When Ti2ZnAl3 (P63/mmc) is calculated with r²SCAN, the ΔEf is -0.4 eV/atom.

We ran PET-MAD-S 1.6 (machine-learned potential) on BeMgGeTe4 (I-4) and found that its C44 is 26.80 GPa, its isotropic Poisson ratio (VRH) is 0.264, its longitudinal acoustic velocity (polycrystalline average) is 3.408 km s⁻¹, its polycrystalline shear wave velocity is 1.929 km s⁻¹ and its θD^el is 204.5 K.

We ran r²SCAN+D4 on MgPO3 (R-3) and found that its average volume per atom is 9 Å^3/atom.

We ran HSE on Nb2CuAl3 (R-3m) and found that its average volume per atom is 15 Å^3/atom.

When Ag4Al (Immm) (external pressure of 5 GPa) is calculated with EAM (force field), the lowest ω_opt(Γ) (< 0 if imaginary) is 62.98 cm^-1.

When WZnAl2 (I-4m2) (+2% biaxial strain in the (001) plane) is calculated with r²SCAN+rVV10, the average volume per atom is 15 Å^3/atom.

We ran GGA-PBEsol on Sn5Pb3O12 (P1) and found that its G_Hill is 40.70 GPa, its Young's modulus E in the Hill approximation is 105.2 GPa, its maximum phonon frequency at Γ (simulation cell) is 603.2 cm^-1, its Pb2O3–Sn2O3 mixing energy (P21/c endmembers as reference) is 56.57 meV/atom, its isotropic Poisson ratio (VRH) is 0.292 and its longitudinal acoustic velocity (polycrystalline average) is 4.162 km s⁻¹.

We ran PET-OMAD-S (machine-learned potential) on C2SiGe3 (Cm) and found that its G_Hill is 63.19 GPa, its Young's modulus E in the Hill approximation is 161.5 GPa, its isotropic Poisson ratio (VRH) is 0.278, its empirical Vickers hardness estimate is 9.541 GPa, its longitudinal acoustic velocity (polycrystalline average) is 6.310 km s⁻¹ and its polycrystalline shear wave velocity is 3.498 km s⁻¹.

When C6H4ClNO2 (P1) (external pressure of 1 GPa) is calculated with rVV10 (remark: without LO-TO splitting), the ω_max(Γ) is 3144 cm^-1.

When In3BN3P (P3m1) (+1% biaxial strain in the (11-20) plane) is calculated with N12, the ΔE vs. the undeformed cell is 2.366 meV/atom and the average in-plane normal stress (+ tensile, − compressive) is 2.783 GPa.

We ran optB88-vdW on HfZrTiTe3S3 (P1) and found that its DOS near EF (about ±0.4 eV) is 0.293 states/eV per atom and its HfZrTiS6–HfZrTiTe6 mixing energy (R3 endmembers as reference) is 12.59 meV/atom.

We ran r²SCAN on RhAg2CuAl4 (P3m1) and found that its ΔEf is -0.3 eV/atom.

We ran HISS on Mg3ZnSe3Te (Pm) and found that its average volume per atom is 27 Å^3/atom.

When SrPd2Al3 (P6/mmm) is calculated with GGA-PBEsol, the K0 is 96 GPa.

When NbIr (P4/mmm) (+1.6% biaxial strain in the (110) plane, other dimensions held) is calculated with N12 (remark: without LO-TO splitting), the ω_max(Γ) is 183 cm^-1.

We ran GGA-PBEsol on BaCaIn2Al2Te8 (P422) ((001) biaxial strain, ε∥ = -3%, ε⊥ = 0) and found that its lowest ω_opt(Γ) (< 0 if imaginary) is 37.88 cm^-1.